{"formula": "MgNb2B2", "sg": "No. 127", "xc": "r²SCAN", "net spin moment [μ_B/atom]": 0.00}